Q: What does DFT-r2SCAN give for an O atom (bonded to 4 In; 2.93 Å from the defect) at interstitial H (charge -1; as a hydroxyl; nearest metals In at 2.6 Å, Zn at 2.6 Å, In at 2.6 Å, In at 2.9 Å and Zn at 2.9 Å) in amorphous In-Zn oxide (In:Zn = 1:1) (remark: such values missed their lab check; a learned potential made the glass; metals trap two of the electrons, and in HSE06 such forms are almost never as stable as charge +1; includes a lasting rearrangement of the glass)?
A: The ¹⁷O quadrupole coupling constant (C_Q) is 1.84 MHz and the EFG tensor asymmetry is 0.61.